HSE06 run on CdMgSe2 [R3m] finished: calculated energy gap = 2.34 eV
optB88-vdW run on half-Heusler ScAuSn [F-43m, #216], P = 1 GPa finished: calculated energy gap = 0.24 eV